| Crystal | Symmetry | Method | Result |
|---|---|---|---|
| orthorhombic Cu₆La₂Ba₄O₁₃ | Fmmm | r2SCAN+U | ⟨V_Bader⟩(Ba) 23.2 Å^3; ⟨V_Bader⟩(La) 17.1 Å^3; ⟨V_Bader⟩(Cu) 12.2 Å^3; ⟨V_Bader⟩(O) 12.9 Å^3 |
| triclinic Ag₅La₂Cl₁₂ | P1̄ | r2SCAN+rVV10 | net magnetization 0.00 μB per atom |